Computed values

At the ωB97M-V//r2SCAN+rVV10 level, the reaction O-H* + Hf(NMe2)4 → O-Hf(NMe2)3* + HNMe2 (first ligand exchange) on hydroxylated monoclinic HfO2(-111), with 2.3 terminal OH and 2.3 bridging OH per nm² (1.31 nm² cell) (remark: not checked against measurements) shows an adsorption energy before reaction (negative if bound) of -3.34 eV, a reaction energy ΔE, separated reactants → separated products of -3.70 eV and a reaction energy from separated reactants to adsorbed products, before desorption of -3.63 eV.
According to r2SCAN+rVV10, the reaction SiH2Cl2(g) → SiHCl2* + H* (dissociative adsorption) at two top atoms that surface each other across a trough (bare Si and bare Si) on hydrogen-passivated silicon (110) surface outside the reaction site (in-plane supercell area 1.25 nm²) (remark: not checked against measurements) has an adsorption energy before reaction (negative if bound) of -0.28 eV and an E(product) − E(separated reactants) of -2.33 eV.
According to HSE06-D3(BJ)//r2SCAN+rVV10, the reaction O-AlMe(OiPr)* + NH2 → O-Al(OiPr)(CH2)* + NH3 (hydrogen abstraction by a radical; following O-H* + AlMe2(OiPr) → O-AlMe(OiPr)* + CH4; the grafted Al is bonded to one O and one OH of the surface) on α-cristobalite SiO2(101) with 4.9 single silanols per nm² (1.63 nm² cell) (remark: not checked against measurements; no other adsorption site was searched) has a reactant adsorption energy (negative if bound) of -0.08 eV.
At the ωB97M-V//r2SCAN+rVV10 level, the reaction N-H* + RuCp2 → N-Ru(C5H5)* + CpH (first ligand exchange) on β-Si3N4(0001) with 6.0 NH2 and 6.0 NH per nm² (1.50 nm² cell) (remark: not checked against measurements) shows an adsorption energy before reaction (negative if bound) of -0.62 eV, a reaction energy ΔE, separated reactants → separated products of 2.83 eV, a reaction energy for the lowest-energy site found, between separated reactants and separated products of 2.13 eV, a reaction energy from separated reactants to adsorbed products, before desorption of 1.67 eV and an energy required to desorb the gaseous product of 1.16 eV.